DFT-PBEsol run on Hf5In2, (100) slab, approximately 13 Å thick, {211} in cubic notation, with scandium replacing the outermost hafnium finished: mean nearest-neighbour distance = 3.027 angstrom, thickness between the outermost atoms = 11.53 angstrom, nearest-neighbour distance from a substitution site to the rest of the slab = 3.013 angstrom
DFT-PBEsol run on tetragonal ordered PdGe0.5Si0.5 (space group P4mm), Pt_Pd (10-fold site), substituted fraction x = 1/16 finished: mean density of states in a window of roughly ±0.4 eV centred on EF = 0.270 states/eV per atom